- NH₂/NH-terminated β-Si₃N₄(0001) (6.0 NH₂ nm⁻², 6.0 NH nm⁻²), band of the symmetric N-H stretch of weakly hydrogen-bonded NH2 bonded to Si (3 modes per cell) at the reacting site before the step N-H* + Si(nPr)Cl3 → N-Si(nPr)Cl2* + HCl, 1.5 nm² surface cell: rev-vdW-DF2 (remark: such values missed their lab check in r2SCAN+rVV10) harmonic wavenumber (intensity-weighted mean) 3391 cm-1